{"compound": "Si(100)-(2×1)-H phase with all dimers doubly occupied as H–Si–Si–H", "system": "gain peak (mostly the N-C stretch of CH2 bonded to C and N) in the infrared difference spectrum (after less before, reacting groups only, field normal to the surface, 20 cm-1 line width) of the step Si-H* + Hf(NEtMe)4 → Si-Hf(NEtMe)3* + HNEtMe, A_cell = 1.2 nm²", "method": "r2SCAN+rVV10", "remark": "not checked against measurements; this method's intensities are noisy on Si and Ge, and weak ones by twofold or more; the product may have lower forms", "ΔI_IR gained per cell (equal-height single line) [km/mol]": 18}
{"compound": "zircon-type HfSiO4", "system": "B at the Hf position", "method": "DD-RSH-CAM", "remark": "this method missed its lab check", "highest stable charge q [e]": 3, "lower limit of the stable charge states [e]": -1}
{"compound": "clean Si-Co-Si trilayer-terminated CoSi2(111)", "system": "surface Si atom (bonded to 3 Co and 3 Si, and to F of the adsorbate; 0.6 Å above the adsorbate-free surface's top heavy atom) beside reacted MoF6 (split into F4Mo (on Co and Si) and 2 × F (on Si)), surface coverage 0.91 nm⁻²", "method": "RPBE ΔSCF on r2SCAN+rVV10 geometries", "remark": "its lab check passed, but had no case like this; other products may be lower", "Si 2p3/2 binding energy (referenced to the Fermi level, calibrated to one measured line) [eV]": 100.47, "silicon 2p3/2 core-electron binding energy shift (ΔCEBE) from the same level in the substrate [eV]": 0.98}
{"compound": "gas-phase protolysis Pt(CH3)3Cp + CH3OH → Pt(CH3O)(CH3)2Cp + CH4", "method": "ωB97M-V//ωB97X-D3(BJ)", "remark": "this method missed its lab check on transition metals' reaction enthalpies", "enthalpy change from reactants to products at 298 K [kJ/mol]": 25.4, "Gibbs free energy of reaction at 100 °C and 1 bar [kJ/mol]": 41.4, "Gibbs free energy of reaction at 200 °C and 1 bar [kJ/mol]": 45.5, "Gibbs free energy of reaction at 300 °C and 1 bar [kJ/mol]": 49.5, "Gibbs free energy of reaction at 400 °C and 1 bar [kJ/mol]": 53.6}